DFT results

| Compound | Symmetry | Case | Method | Remark | Result |
|---|---|---|---|---|---|
| tetragonal ordered TiPdAuIn₀.₅Al₀.₅ | P4̄m2, #115 | neutral antisite Au on the Ti sublattice (Au_Ti) (8-fold site), 32-atom supercell | rev-vdW-DF2 | doubtful: the average over energy may be far from the value at the Fermi level itself, and can even change the other way | DOS within ~0.4 eV of E_F 0.605 states/eV per atom |
| trigonal Co₈MoNb₃ | P3m1, #156 | neutral N interstitial (Nᵢ), 36-atom supercell, elemental reference states | PBEsol | - | formation energy -0.32 eV |
| NiSi2 | Fm-3m | (311) surface, 19.5 Å film | MACE-MPA-0 (machine-learned potential) | - | surface energy γ 1.36 J/m^2 |
| (112̄0) trigonal IrNaS₂ surface | P3̄m1, #164 | 9.1 Å thick | HISS | - | computed VBM–CBM gap 1.65 eV |
| (101̄0) rhombohedral Ga₄Pt₂RhBa surface | R3̄m, #166 | 6.1 Å thick | HSE06 | doubtful: it includes the strain energy of another functional's geometry | surface energy γ 1.15 J/m^2 |
| orthorhombic Cd₅Rh₂ | Pbam, #55 | neutral Rh-site vacancy (V_Rh), supercell of 28 atoms, under rhodium-rich conditions | r2SCAN | - | formation energy 0.95 eV |
| (110) tetragonal PtVHf₂ surface | P4/mmm, #123 | 9.2 Å thick | MACE-MPA-0 (machine-learned potential) | - | surface energy γ 1.68 J/m^2 |
| B4PAs2Sb | Cm | Te substituting for As (site 1 of 2), 1 in 12 | HSE06 | - | computed widest band gap in the vicinity of the Fermi level 1.297 eV; computed highest occupied to lowest unoccupied eigenvalue gap 0.000 eV |
| CaZrIr4Si4 | P4/mmm | Ge substituting for Si (site 2 of 2), 1 in 16 | r2SCAN | - | DOS within ~0.4 eV of E_F 0.280 states/eV per atom |
| B2 InRh | - | Si dopant on an In site (Si_In), 1 out of 16 | PET-OMat-S (machine-learned potential) | - | ΔE_sub -0.05 eV |
| tetragonal Al₅Rh₄Nb | P4/mmm, #123 | - | r2SCAN | - | volume per atom 13.9 Å3/atom |
| (100) tetragonal Fe₄YSi₂ surface | P4₂/mnm, #136 | 10.5 Å thick | PBEsol | - | work function Φ 4.65 eV |
| MgPbSSe | P-6m2 | (11-20) surface, 4.0 Å film | HISS | doubtful: it includes the strain energy of another functional's geometry | surface energy γ 0.15 J/m^2 |
| rhombohedral Rh₄Ir | R3̄m, #166 | Co dopant on a Rh site (Co_Rh) (next to 3 Ir and 9 Rh), 1 out of 28 | r2SCAN | - | DOS within ~0.4 eV of E_F 1.213 states/eV per atom; spin polarization near E_F 1.17 %; total spin moment m_s of the cell 2.866 μB; highest spin moment of any atom 2.139 μB |
| SnGe2 | C2/m | (100) surface, 9.0 Å film, hydrogen-capped | rMS-RPBEl | doubtful: it includes the strain energy of another functional's geometry | surface energy referenced to the bulk and molecular H₂ 0.749 J/m^2 |
| (0001) trigonal bismuth fluoride surface | - | 7.2 Å thick | HLE16 | - | E_vac − E_VBM 10.49 eV |